DFT results

Within r²SCAN+rVV10, an α-In2Se3-type monolayer of Ga2SSe2 (Se-Ga-S-Ga-Se from the bottom) (uniform polarization reversal at fixed lattice) (remark: not checked against measurements) is found to have an energy barrier for polarization switching of 20.96 meV per 5-atom cell.

an α-In2Se3-type monolayer of AlGaS2Se (S-Al-Se-Ga-S from the bottom) (the polar form is the one with its fourfold metal below, uniform polarization reversal at fixed lattice) was studied in r²SCAN+rVV10 (remark: not checked against measurements), where its polar-to-reversed switching barrier equals 10.42 meV per 5-atom cell and its ΔE_sw back from the reversed form equals 354.56 meV per 5-atom cell.

an α-In2Se3-type monolayer of AlInSe3 (Se-Al-Se-In-Se from the bottom) (the polar form is the one with its fourfold metal below, uniform polarization reversal at fixed lattice) was studied in r²SCAN+rVV10 (remark: not checked against measurements), where its polar-to-reversed switching barrier equals 255.85 meV per 5-atom cell and its ΔE_sw back from the reversed form equals 61.92 meV per 5-atom cell.